| Crystal | Symmetry | Case | Functional | Remark | Result | experimental value |
|---|---|---|---|---|---|---|
| HP3-silicon disulfide | - | +0.8% (100) biaxial strain | PBEsol on HSE06 bands + SOC | - | electron mobility at 300 K (mean over directions) 123.0 cm²/(V s); electron mobility at 300 K (in the strained plane, on average) 128.7 cm²/(V s); electron mobility at 300 K (normal to the strained plane) 111.4 cm²/(V s); hole mobility at 300 K (mean over directions) 22.46 cm²/(V s); hole mobility at 300 K (in the strained plane, on average) 20.49 cm²/(V s); hole mobility at 300 K (normal to the strained plane) 26.39 cm²/(V s) | - |
| ZnO | R3m | +3% uniaxial strain along [0001] | PBEsol on HSE06 bands + SOC | - | electron mobility at 300 K (mean over directions) 372.7 cm²/(V s); electron mobility at 300 K (along the stress) 395.1 cm²/(V s) | ZnO (phase not stated): electron mobility 205 cm²/(V s) (single crystal, 1e+17 carriers per cm³, 298 K, n-type, undoped, as-grown from gas phase) |
| α-NaFeO2-type HfSrN₂ | R3̄m, rhombohedral | - | PBEsol on HSE06 bands + SOC | doubtful | electron mobility at 300 K (mean over directions) 307.8 cm²/(V s); electron mobility at 300 K (in the basal plane) 310.8 cm²/(V s); electron mobility at 300 K (along c) 301.7 cm²/(V s); electron mobility at 300 K (in the strained plane, on average) 310.8 cm²/(V s); electron mobility at 300 K (normal to the strained plane) 301.7 cm²/(V s); hole mobility at 300 K (mean over directions) 149.0 cm²/(V s) | - |
| herzenbergite (tin monosulfide) | - | +1% (100) biaxial strain | PBEsol on HSE06 bands + SOC | - | electron mobility at 300 K (mean over directions) 185.1 cm²/(V s); electron mobility at 300 K (in the strained plane, on average) 207.2 cm²/(V s); electron mobility at 300 K (normal to the strained plane) 140.8 cm²/(V s); hole mobility at 300 K (mean over directions) 22.92 cm²/(V s); hole mobility at 300 K (in the strained plane, on average) 32.01 cm²/(V s); hole mobility at 300 K (normal to the strained plane) 4.736 cm²/(V s) | SnS (Pnma): electron mobility 8.3 cm²/(V s) (polycrystal, n-type, grain-boundary scattering present), hole mobility 90 cm²/(V s) (single crystal, 1e+18 carriers per cm³, 300 K, p-type) |